First-principles data

When Br9 Cs3 Sn2 (Pnma) is calculated with hybrid DFT (HSE06), the calculated electronic band gap is 0.84 eV. We ran the Bethe-Salpeter equation (on r2SCAN's bands) on Rb2Ti2O5 (C2/m) (gap: G0W0) and found that its S<sub>1</sub> exciton binding energy (BSE) is 1.901 eV, its energy offset ΔE of the lowest optically bright exciton from the lowest singlet state is 267 meV, its energy difference ΔE between the first non-dark singlet state and the lowest singlet state is 0.000 meV, its total oscillator strength density of the lowest-lying bright exciton is 0.24 per nm³ and its lowest bright exciton oscillator strength for optimally polarised light is 0.7 per nm³. We ran r2SCAN+rVV10 on Cu2 I4 Te1 Zr1 (I4) and found that its magnetization M is 0.00 μ_B/atom. When NaBeH3 (Pm-3m) is calculated with DFT (r2SCAN), the E<sub>form</sub> is -0.12 eV per atom. We ran hybrid DFT (HSE06) on Bi2 Ca3 O12 Si3 (Ia-3d) and found that its calculated minimum direct band gap is 4.54 eV and its calculated E<sub>gap</sub> with SO coupling is 3.98 eV. When Al2 Ba1 Pd2 (I4/mmm) is calculated with DFT (r2SCAN), the theoretical density is 5.93 g/cc, the E<sub>coh</sub> is 4.16 eV per atom and the electronic density of states at the Fermi level N(E<sub>F</sub>) is 0.56 per eV per atom. We ran DFT (r2SCAN) on Mg1 Pd1 Sc1 (P-62m) and found that its magnetization M is 0.00 μ_B/atom. When Ba1 K2 Na2 Sb2 (R-3m) (temperature: 300) is calculated with self-consistent phonons (a learned potential corrected by r2SCAN+rVV10, on DFT's structure as the potential relaxed it when warm), the minimum static SCPH frequency in the supercell at 300 K with a machine-learned potential corrected to r2SCAN is 22 cm⁻¹, the lowest static phonon frequency among unit-cell-doubling modes at 300 K from SCPH using an r²SCAN-corrected interatomic potential is 23 cm⁻¹, the lowest static optical phonon frequency at Γ (SCPH, r²SCAN-corrected potential, 300 K) is 59 cm⁻¹, the lattice anharmonicity σ for thermal plus zero-point displacements at 300 K by SCPH with an r2SCAN-corrected machine-learning force field is 0.28, the V(300 K) from SCPH with an ML potential corrected to r²SCAN is 36.04 Å³ per atom and the vibrational free energy F<sub>vib</sub> at T = 300 K (SCPH, r²SCAN-corrected ML potential) is -62.9 meV atom⁻¹.